First-principles data

intermetallic Hf$_2$FeIn in P4/mmm, no. 123 was studied in DFT-PBEsol, where its electronic DOS in a window of about ±0.2 eV centered on the Fermi energy equals 0.953 states/eV per atom, its average electron speed at the Fermi level equals 2.644 10⁵ m/s and its largest on-site spin moment equals 0.000 μB.